Calculations on Ag5AuIn2 (C222) (-1.6% uniaxial strain along [010]) with GGA-PBEsol yield a longest Ag–X distance (X = first-shell neighbor) of 2.936 angstrom and a mean lateral strain ε_lat of 0.683 %.
Calculations on Sn2Ag3Cu3 (Pmm2) with GGA-PBEsol yield a longest Ag–X distance (X = first-shell neighbor) of 3.012 angstrom.
With GGA-PBE, we obtain for AgHgPd2 (C2/m) (+2% biaxial strain in the (010) plane) a longest Ag–X distance (X = first-shell neighbor) of 2.958 angstrom and a (010) out-of-plane strain of -2.078 %.
With GGA-PBEsol, we obtain for In3Ag5Sb4 (Pmm2) (-1.6% biaxial strain in the (001) plane) a longest Ag–X distance (X = first-shell neighbor) of 3.397 angstrom and a (001) out-of-plane strain of 2.340 %.
With GGA-PBE, we obtain for Co2AgAl3 (Cm) (at 3 GPa) a longest Ag–X distance (X = first-shell neighbor) of 3.045 angstrom and a dilatation ΔV/V of -2.174 %.